Q: What does LAK on r²SCAN geometries give for a Ga atom (neighbours O at 1.84, 1.84, 1.90 and 2.00 Å; nearest metal Zn at 2.80 Å; 2.71 Å from the defect) at an O vacancy (charge +1; the missing O was bonded to 2 Ga and 1 Zn; nearest metals Ga at 1.9 Å, Zn at 2.2 Å, Ga at 2.7 Å, Ga at 3.1 Å and Ga at 3.3 Å) in amorphous GaZnO_x (Ga/Zn = 2/1) (remark: not checked against measurements; a learned potential made the glass; the isotropic part lacks core polarization; this form is never the stable one in HSE06)?
A: The isotropic ⁶⁹Ga hyperfine coupling is 37.1 MHz, the principal ⁶⁹Ga hyperfine value (smallest in size) is 36.6 MHz, the principal ⁶⁹Ga hyperfine value (middle in size) is 37.3 MHz and the principal ⁶⁹Ga hyperfine value (largest in size) is 37.5 MHz.

Q: What does LAK on r²SCAN geometries give for a Ga atom (neighbours O at 1.88, 1.93 and 1.94 Å; H at 1.54 Å; nearest metal Ga at 2.76 Å; 1.54 Å from the defect) at an O vacancy holding one H (charge 0; as H on metal; the missing O was bonded to 3 Ga; nearest metals Ga at 1.6 Å, Ga at 1.8 Å, Ga at 2.3 Å, Ga at 3.3 Å and Ga at 3.7 Å) in Ga₂O₃ in the amorphous phase (remark: not checked against measurements; a learned potential made the glass; the isotropic part lacks core polarization; this form is never the stable one in HSE06)?
A: The isotropic ⁶⁹Ga hyperfine coupling is -125 MHz, the principal ⁶⁹Ga hyperfine value (smallest in size) is -86.0 MHz, the principal ⁶⁹Ga hyperfine value (middle in size) is -143 MHz and the principal ⁶⁹Ga hyperfine value (largest in size) is -145 MHz.